crystal  symmetry  system  method  work function [eV]
Pt₅W(10-10) surface  R32, No. 155  5.5 Å thick  GGA-PBEsol  5.19
NiCr₄(010) surface  Fmmm, No. 69  7.7 Å thick  optB86b-vdW  4.97
Sc8PdCu2  C2/m  (110) surface, 8.9 Å film  HSE06 hybrid DFT  3.06
RuKO₃(10-11) surface  R-3m, No. 166  4.5 Å thick  r2SCAN meta-GGA  2.90
Pt2Ni3Al5  P4/mmm  (110) surface, 6.3 Å film  GGA-PBEsol  4.83
Zn₅Ir₂La₅(100) surface  C2/m, No. 12  17.2 Å thick  r2SCAN meta-GGA  2.60
PdBi₂(110) surface  Fm-3m, No. 225  7.2 Å thick  GGA-PBEsol  4.28
Ga₂AgRh₂(100) surface  P4/mbm, No. 127  3.5 Å thick  r2SCAN meta-GGA  4.24